DFT results

Task: estimate the r2SCAN+U+rVV10 result for TiVBr2Cl2 (space group P2/m).
Answer: formation energy -1.54 eV/atom

Q: What does DFT (PBE) give for Cr3CN2 (space group R-3m)?
A: The formation energy is -0.33 eV/atom.

Task: estimate the DFT (PBE) result for Ti3CoAl8 (space group C2/m).
Answer: formation energy -0.42 eV/atom

Q: What does r2SCAN meta-GGA give for Tl3Co4F13 (space group I4/mmm)?
A: The formation energy is -2.09 eV/atom.

Task: estimate the r2SCAN+U result for Ba2FeO3 (space group P21/c).
Answer: formation energy -2.44 eV/atom

Task: estimate the r2SCAN+rVV10 result for Gd2SeBr2 (space group R-3m).
Answer: formation energy -2.00 eV/atom

Task: estimate the r2SCAN meta-GGA result for BaZnGa (space group P6_3/mmc).
Answer: formation energy -0.37 eV/atom

Task: estimate the DFT (PBE) result for Sr3PbN (space group Pm-3m).
Answer: formation energy -0.59 eV/atom

Task: estimate the DFT (PBE) result for NbRhSb (space group P6_3mc).
Answer: formation energy -0.33 eV/atom

Q: What does r2SCAN+rVV10 give for FeThTe (space group Pnma) (without spin polarization)?
A: The formation energy is -0.46 eV/atom.

Q: What does DFT (PBE) give for ScOBr (space group Pmmn)?
A: The formation energy is -2.79 eV/atom.

Task: estimate the r2SCAN+U result for Li2FeF6 (space group C2/m).
Answer: formation energy -2.61 eV/atom

Task: estimate the HSE06 hybrid DFT result for K4Au2O (space group I4/mmm).
Answer: formation energy -0.56 eV/atom

Q: What does r2SCAN meta-GGA give for Na2ZnSn5 (space group C2)?
A: The formation energy is -0.15 eV/atom.

Task: estimate the r2SCAN+rVV10 result for RaAg2HgSb2 (space group P2_1/m).
Answer: formation energy -0.40 eV/atom

Q: What does r2SCAN meta-GGA give for YMgIr4B4 (space group F222) (without spin polarization)?
A: The formation energy is -0.67 eV/atom.

Q: What does r2SCAN meta-GGA give for LuCo4B4 (space group P4_2/nmc)?
A: The formation energy is -0.44 eV/atom.

Q: What does r2SCAN+rVV10 give for KAuCl3 (space group I4/mmm)?
A: The formation energy is -1.20 eV/atom.

Task: estimate the r2SCAN+U result for Li2MnO2F (space group C2/m).
Answer: formation energy -2.49 eV/atom

Q: What does r2SCAN+U+rVV10 give for manganese(III) orthophosphate (space group P2_1/c)?
A: The formation energy is -2.32 eV/atom.

Q: What does DFT (PBE) give for γ-Ag2WO4 (space group Fd-3m)?
A: The formation energy is -1.24 eV/atom.
When Ag2WO4 (phase not stated) is measured, the formation enthalpy is -221.2 kcal/mol (298 K).

Q: What does r2SCAN meta-GGA give for Li4SiSe4 (space group I-42m)?
A: The formation energy is -1.12 eV/atom.

Q: What does r2SCAN+rVV10 give for AgTaCl7 (space group P-1)?
A: The formation energy is -1.26 eV/atom.

Task: estimate the r2SCAN meta-GGA result for MgNiTe (space group F-43m).
Answer: formation energy -0.49 eV/atom